We ran r2SCAN+rVV10 on the reaction [C6H6N]* + Ru(tmm)(CO)3 → [C6H6N]Ru(tmm)(CO)2* + CO (Ru(tmm)(CO)3 = tricarbonyl(trimethylenemethane)ruthenium) at a full inhibitor layer of aniline (bound by aniline → C6H6N* + H*; 1.4 per nm²), less one molecule per cell, on dried amorphous SiO2, with strained, exposed Si and 1.4 free OH per nm² (1.45 nm² cell) (remark: an unconfirmed saddle; one patch of a glass that a learned potential made; the slab has a lower form) and found that its reacting Ru-N distance at the transition state is 3.13 angstrom and its reacting Ru-C distance at the transition state is 2.97 angstrom.
We ran CCSD(T)//PBE0-D3(BJ) on the gas-phase reaction BiCl2I → BiCl2 + I (remark: not checked against measurements) and found that its bond dissociation enthalpy at 298 K is 189.4 kJ mol⁻¹.
When cobalt at the coincidence-lattice interface of rhodium (111) with the titanium-terminated (111) face of TiN (1.00 nm² of interface per solute atom, surface cell ratio 16:13, relative rotation 13.9°, residual TiN strain -0.4% / -0.4%) is calculated with GGA-PBEsol (remark: the same calculation in r2SCAN missed its lab check; an idealized interface, with no sites tried inside the TiN; the conductor would break within itself first), the Rice-Wang embrittlement energy per solute atom, signed negative for embrittlers and positive for cohesion enhancers, solute ending up on the Rh fracture surface is -0.08 eV.
When an O atom (bonded to 1 In and 3 Zn at 1.88 to 2.22 Å) in amorphous oxide of In and Zn in the atomic ratio 1:5 (undefected host, quenched structure no. 1) is calculated with HSE06 on r2SCAN geometries (remark: such values missed their lab check; a learned potential made the glass), the NQCC C_Q for ¹⁷O is 5.51 MHz.
When absorbed moisture (a single H2O, molecular or as two -OH groups) in low-density amorphous InGaZnO4 at 5.53 g/cc (at a site beside a void where it rests at charge 0 as two hydroxyls, with O bonded to Zn at 1.92 Å, In at 2.13 Å, and O bonded to Zn at 1.89 Å, Zn at 1.93 Å, Fermi level at the conduction band minimum, against water vapour) is calculated with DD-PBE0 (remark: a learned potential made the glass; not checked against measurements, and a related check on crystals missed; without dispersion; one site in one model), the formation energy of the defect in the 0 charge state is -0.86 eV.
We ran HSE on an O vacancy (charge +1; the missing O was bonded to 3 Ga; nearest metals Ga at 1.9 Å, Ga at 2.1 Å, Ga at 2.4 Å, Ga at 2.8 Å and Zn at 3.1 Å) in amorphous Ga-Zn oxide (Ga:Zn = 2:1) (remark: not checked against measurements; a learned potential made the glass) and found that its energy with respect to the mean of the two adjacent charge states (positive means this state is never stable) is 0.78 eV.
We ran HSE on LaMgGa (space group P-62m) (r2SCAN structure) (remark: its Fermi surface is small, so slight doping could change this greatly) and found that its average Fermi velocity is 3.62 ×10⁵ m/s.
We ran r2SCAN+rVV10//rev-vdW-DF2 on CH3CH2C(O)CHCHCHCHCH(ads) → CH3CH2C(O)CHCHCCHCH(ads) + H(ads) on the Mo(110) surface (remark: the same calculation in rev-vdW-DF2 missed its lab check) and found that its forward activation barrier from the adsorbed reactant is 0.43 eV.